Computed values

Task: estimate the DFT (r2SCAN) result for ScIrRh6 (No. 225).
Answer: phonon-limited resistivity at 300 K 9 μΩ cm

Task: estimate the DFT (r2SCAN) result for Zr2NbAu (No. 123).
Answer: phonon-limited resistivity at 300 K 32 μΩ cm

Q: What does DFT (r2SCAN) give for ZnIr2Sn2 (No. 164)?
A: The phonon-limited resistivity at 300 K is 16 μΩ cm.

Q: What does DFT (PBEsol) give for HfTiCSb (No. 187)?
A: The phonon-limited resistivity at 300 K is 24 μΩ cm.

Q: What does DFT (r2SCAN) give for MoTaNbAl9 (No. 42)?
A: The phonon-limited resistivity at 300 K is 66 μΩ cm.

Task: estimate the DFT (r2SCAN) result for TaNb2CN2 (No. 38).
Answer: phonon-limited resistivity at 300 K 27 μΩ cm

Q: What does DFT (r2SCAN) give for ZrIr2Zn (No. 225) (remark: doubtful)?
A: The phonon-limited resistivity at 300 K is 12 μΩ cm.

Task: estimate the DFT (PBEsol) result for BaCuAl2 (No. 166).
Answer: phonon-limited resistivity at 300 K 31 μΩ cm